CdHgSSe in R3m, (11-20) surface, 4.3 Å film
functional: DFT-LDA
CBM depth below vacuum: 4.30 eV

GeAsSe, neutral Se vacancy in a sheet, 24-site supercell
functional: HSEsol
remark: doubtful
ionization potential: 6.25 eV

ZnSiCS in R3m, #160
functional: PBE+D3(BJ)
average volume per atom: 15.4 A^3/atom

PbCdSSe in R3m, #160
functional: DFT-LDA
remark: doubtful: it includes the strain energy of another functional's geometry
ΔE<sub>f</sub>: -0.47 eV per atom